DFT results

crystal; system; theory; remark; result
an extra O atom in amorphous Ni50Zr50; mean over cells, most stable site half filled in equilibrium with ideal triplet O2 gas; PBEsol on rescaled r2SCAN geometries; "not checked against measurements; a site's energy may be too low, if the glass itself settled; a most stable site has a host atom moved to another place, and a lower one may have been missed; a learned potential made the glass"; "log10 gas pressure (bar, 25 °C) -163.7; log10 gas pressure (bar, 100 °C) -128.9; log10 gas pressure (bar, 400 °C) -67.5"
free-standing θ-Al2O3(100) slab (C2/m) with 6 cation layers; Miller-indexed on a 11.8 × 2.9 × 5.6 Å cell, 2×1 surface supercell, 2 N for 3 O, 1 times on each face per 33 Å² cell; r2SCAN+rVV10; "the same calculation in HSE06 missed its lab check; the k-mesh can miss a band edge"; depth of the bulk valence band maximum below the average of the two surface vacuum levels 8.74 eV
hydrogen-terminated 4H-SiC(0001) with one Si-H bond per top-layer Si atom; etch step (*C)3Si• + C2F6(g) → (*C)3SiF + CF3(CF2)(g) (the dangling bond taking F from C2F6), lateral cell size: 0.98 nm²; RPBE//r2SCAN+rVV10; "not checked against measurements; on the hexagonally stacked one of this polytype's two terraces"; "adsorption energy ΔE_ads of the unreacted species (more negative = more strongly bound) 0.07 eV; reaction energy from separated reactants to separated products -1.15 eV; energy change on forming the adsorbed products from the separated reactants -1.07 eV; desorption energy of the gas-phase product -0.08 eV"
amorphous oxide of In and Zn in the atomic ratio 1:1; "Zn atom (bonded to 4 O; 3.39 Å from the defect) at an O vacancy (charge 0; the missing O was bonded to 1 In and 2 Zn; nearest metals Zn at 1.7 Å, In at 1.8 Å, Zn at 2.3 Å, Zn at 3.4 Å and Zn at 3.5 Å)"; LAK on r2SCAN geometries; "such values missed their lab check; a learned potential made the glass; the structure isn't a minimum in HSE06"; zinc-67 quadrupolar coupling C_Q -29.3 MHz
2H-MoS2; F_S–N_S complex, 2H polytype, at the measured lattice, charge -1, Cs symmetry, atom: the defect's F, with 3 Mo and 1 N as neighbours; DFT (r2SCAN); -; "single-atom spring constant k_max along the stiffest direction with all other atoms clamped 10.5 eV/Å²; on-site IFC (intermediate axis, other atoms fixed) 4.32 eV/Å²; minimum principal value of the onsite force-constant tensor Φii (all other atoms clamped) 3.58 eV/Å²"
reaction Co(tmeda)Cl* + AlH3Cl* → CoH(tmeda)Cl* + AlH2Cl* on Al/Co-terminated CoAl(110); tmeda: tetramethylethylenediamine; harmonic transition-state theory on optB88-vdW//rev-vdW-DF2; "the same calculation in rev-vdW-DF2 missed its lab check on barriers; a lower minimum lies just before the saddle; only an estimate, as no saddle converged"; "lg(kf/s⁻¹) at 200 °C, site-normalised, unit coverages 12.9; lg(kf/s⁻¹) at 300 °C, site-normalised, unit coverages 12.9; lg(kf/s⁻¹) at 400 °C, site-normalised, unit coverages 12.9"
H interstitial defect near the Al2SiO5–GaN(0001) interface; in a-Al2SiO5, 5.0 Å from interface 1 with the Ga face (0001) of GaN, relaxed with 1 O bond(s) at charge +1 and 1 Si bond(s) at charge -1; TASK; "one site in one model; a metastable level in HSE06; the H stays a proton, with its electrons on the stack's own atoms; the same calculation in HSE06 missed its lab check"; (0/-1) charge transition level above the VBM of GaN 0.66 eV
dried a-SiO2 with strained, exposed Si atoms and 1.4 free OH groups per nm²; C atom (bonded to 2 H, N and C) of intact adsorbed (3-aminopropyl)triethoxysilane, θ = 0.69 nm⁻²; HSE06 ΔSCF on r2SCAN+rVV10 geometries; "its lab check passed, but had no case like this; one small patch, and a learned potential made the glass; the surface is metastable, as it has a lower form"; C 1s binding energy (referenced to the vacuum level of the adsorbate-free surface, calibrated to one measured line) 292.44 eV
gas-phase oxidative addition Ru(C2H5)Cp(CO) + HF → RuH(C2H5)CpF(CO); -; r2SCAN-D4//ωB97X-D3(BJ); "the same calculation in ωB97M-V missed its lab check on transition metals' reaction enthalpies; a species has a lower, rearranged form; the path may end in a higher isomer of the product"; enthalpy of reaction at 298 K 4.0 kJ mol⁻¹
amorphous Ga2O3; O atom (bonded to 3 Ga at 1.80 to 1.89 Å), defect-free, quenched sample 8; DFT (r2SCAN); "such values missed their lab check; a learned potential made the glass"; "¹⁷O NMR quadrupolar coupling parameter C_Q 4.45 MHz; quadrupole asymmetry parameter η 0.52"
amine-functionalized monoclinic HfO2(001) bearing 3.8 bridging NH2 and 3.8 bridging OH groups per square nanometer; "O atom (in CHO2; bonded to C, and to Hf of the surface) of reacted HCOOH (split into CHO2 (on Hf) and H (on N)), θ = 0.95 nm⁻²"; HSE06 ΔSCF on r2SCAN+rVV10 geometries; "its lab check passed, but had no case like this; the surface is metastable, as it has a lower form; other products may be lower"; "O 1s binding energy (referenced to the vacuum level of the adsorbate-free surface, calibrated to one measured line) 537.08 eV; binding energy offset of the oxygen 1s photoemission peak from the substrate's own peak 2.39 eV"
NaCl-type AlN with 8.33% Be and 8.33% Ti substitution on the cation sublattice; fully relaxed Al40Be4Ti4N48 supercell, one special quasi-random structure; r2SCAN+rVV10; -; crystal volume per cation-sublattice site 16.57 Å3